Computed values

atomic Rh adsorbed on Rh(111) precovered with 23.8 B per nm², 1.01 nm² cell
functional: rev-vdW-DF2
remark: this method missed its lab check on clean surfaces; the surface itself rearranges; the layer rearranges into a lower form than its reference; an adsorbed state may be short-lived; the layer has a lower arrangement that the search missed
ΔE_form vs. Rh(s): -0.19 eV
coverage-induced change in adsorption energy from the clean surface (positive if weaker): -1.74 eV

the gas-phase reaction SiH3(NSi2H6) + HF → SiH3F + disilazane, NSi2H6: disilylamido
functional: ωB97M(2)//PBE0-D3(BJ)
remark: not checked against measurements; the barrier from the reactants' complex may be much higher
enthalpy of activation at 298 K (one step, relative to separated reactants): 61.2 kJ/mol

bare RuAl(110), C atom (bonded to H and 2 C, and to 2 Ru and Al of the surface; one of 3 alike) of intact adsorbed NiCp2, coverage 1.00 per nm²
functional: r2SCAN ΔSCF on r2SCAN+rVV10 geometries
remark: its lab check passed, but had no case like this; partly dissociated, with a bond stretched by over 18%
binding energy E_b of the carbon 1s level with respect to the Fermi energy after calibration to one experimental line: 284.76 eV

sphalerite-structure AlN:(Zn,Zr) with 8.33 at.% Zn and 8.33 at.% Zr relative to all cations, zero external stress, random alloy modelled by one Al40Zn4Zr4N48 SQS
functional: HSE06 on r2SCAN+rVV10 geometries
remark: not checked against measurements
ΔE_VBM with respect to the wurtzite phase (aligned at anion sites): 0.25 eV
LUMO level relative to the wurtzite phase's LUMO, aligned at the anions: -0.24 eV

clean Ag(111), ordered monolayer of the thiol C12H10S (R-SH → RS* + ½ H2, R = biphenyl-4-yl), packing density 3.97 molecules/nm², 2 per supercell
functional: r2SCAN+rVV10 on rev-vdW-DF2 geometries
remark: not checked against measurements
work function Φ of the uncoated substrate: 4.55 eV

4H-SiC (space group #186), Cl-N pair (Cl_C–N_i), 4H structure, net charge -1, Cs-symmetric geometry
functional: HSE06 at r2SCAN's lattice
remark: further local modes may be missing
length of the shortest N–Si bond at the defect center: 1.760 Å

CHNC(CH3)NC* → CH3C(N)NC* + CH* on Ir(111)
functional: r2SCAN+rVV10//rev-vdW-DF2
remark: the same calculation in rev-vdW-DF2 missed its lab check
activation energy from the adsorbed reactant: 1.55 eV

pair of neutral Ar and Ag atoms in vacuum, lowest state found, referenced to the free atoms
functional: scalar-relativistic ωB97M-V
remark: not checked against measurements
interatomic potential at 2 Å: 2.315 eV
interatomic potential at 2.2 Å: 1.113 eV
interatomic potential at 2.4 Å: 0.549 eV
interatomic potential at 2.6 Å: 0.272 eV
interatomic potential at 2.8 Å: 0.131 eV
interatomic potential at 3 Å: 0.058 eV